Computed values

| Formula | Space group | System | Functional | Onset of strong absorption (10 per μm) [eV] | Reflectance at 589 nm [%] | Refractive index at 589 nm | Extinction coefficient at 589 nm | Refractive index at 193 nm | Extinction coefficient at 193 nm | measured |
|---|---|---|---|---|---|---|---|---|---|---|
| MgCd₂SnO₄ | Imm2, no. 44 | - | mBEEF | 1.728 | 27.95 | 2.116 | 1.427 | 1.583 | 1.059 | - |
| ThRhAs | F4̄3m, no. 216 | - | r2SCAN meta-GGA | 1.451 | 49.69 | 3.309 | 2.783 | 1.817 | 2.752 | - |
| SrGa2PtO6 | R-3 | - | r2SCAN meta-GGA | 4.511 | 12.94 | 2.124 | 0.000 | 1.405 | 1.797 | - |
| Kr (krypton) | P6₃/mmc, no. 194 | - | MVS | 9.623 | 2.136 | 1.342 | 0.000 | 1.412 | 0.000 | Kr (solid, Fm-3m): refractive index = 1.367 (at 589 nm, 67 K) |
| SnGeSc₄Se₈ | R3m, no. 160 | - | DFT (PBEsol) | 1.098 | 38.24 | 3.576 | 1.490 | 1.145 | 1.824 | - |
| Al₂SSe₂ | I4₁md, no. 109 | pressure: 2 GPa | r2SCAN meta-GGA | 4.578 | 15.91 | 2.327 | 0.000 | 2.855 | 2.031 | - |
| GeCO4 | I-4 | - | optPBE-vdW | 5.827 | 7.937 | 1.784 | 0.000 | 2.131 | 0.879 | - |
| MgHg₂Zn₃Se₆ | Pmm2, no. 25 | - | DFT (PBEsol) | 2.005 | 32.29 | 3.485 | 0.687 | 2.198 | 1.784 | - |
| Sc₄P₂SbAsO₁₆ | Immm, no. 71 | +2.4% [010] uniaxial strain | MS1 | 5.098 | 12.58 | 2.099 | 0.003 | 2.388 | 0.861 | - |
| stannite CZGS | I4̄2m, no. 121 | shear strain of +4.5% between the [001] and [100] directions | SOGGA | 1.561 | 27.17 | 3.002 | 0.687 | 2.432 | 1.977 | unstrained Cu2ZnGeS4 (phase not stated): refractive index = 2.65 (at 886 nm, at photon energy 1.4 eV) |
| Zn₂BiSbO₆ | R3̄, no. 148 | - | HSE06 hybrid DFT | 4.265 | 13.04 | 2.130 | 0.000 | 2.134 | 0.945 | - |
| SrZnF₄ | I4₁/a, no. 88 | (100) in-plane biaxial strain of +1.5% | HSE06 hybrid DFT | 8.395 | 3.147 | 1.431 | 0.000 | 1.519 | 0.000 | unstrained SrZnF4 (I41/a): refractive index = 1.455 (at 589 nm, mean index of uniaxial crystal) |
| Ti₃Ni₃GeSi₂ | Imm2, no. 44 | constrained to the Ti₃Pt₃GeSi₂ lattice | DFT (PBEsol) | 1.206 | 57.19 | 4.126 | 3.504 | 1.157 | 2.260 | - |
| NaZrPO₅ | C2/c, no. 15 | +3.6% biaxial strain parallel to (001), zero out-of-plane strain | HSE06 hybrid DFT | 6.250 | 6.975 | 1.718 | 0.000 | 2.451 | 0.395 | - |
| NaLiRaSnSe₄ | I4̄, no. 82 | (001) in-plane biaxial strain of -2.4% | DFT (PBEsol) | 2.514 | 26.13 | 3.091 | 0.043 | 1.745 | 2.104 | - |
| Ga₂Al₃P₅ | Cm, no. 8 | -1.5% [100] uniaxial strain | r2SCAN meta-GGA | 3.496 | 26.80 | 3.147 | 0.000 | 1.634 | 3.049 | - |